First-principles data

We ran r2SCAN+rVV10 on the reaction Hf(NMe2)4 → Hf(NMe2)3* + NMe2* (Hf(NMe2)4 = tetrakis(dimethylamido)hafnium) on clean β-Mo2N-type tetragonal W2N(001) (in-plane cell area 1.46 nm²) (remark: the saddle may be that of another motion; the slab has a lower form) and found that its Hf-N distance at the transition state (a bond that the reaction breaks) is 3.45 Å and its lower bound on the transition state's imaginary frequency is 143 cm-1.